[r²SCAN] V2MoTe6 [P-1, no. 2] (remark: doubtful): density of states within about 0.4 eV of the Fermi level = 0.499 states/eV per atom, spin polarisation near the Fermi level = 24.64 %, largest spin moment on one atom = 1.660 μB
[SCAN] RhNi2Cu5 [C2/m]: density of states within about 0.2 eV of the Fermi level = 1.026 states/eV per atom
[PBEsol] Nb2O5 [Pmma, no. 51], -1% equibiaxial strain in (001): calculated smallest direct gap = 2.072 eV [observed: unstrained Nb2O5 (orthorhombic, Pbam): band gap 3.5 eV]
[rVV10] C2H6N10O2 [P-1, no. 2], under an applied pressure of 3 GPa (remark: doubtful: two programs disagree under rVV10): hole mass (harmonic mean over directions) = 2.680 m_e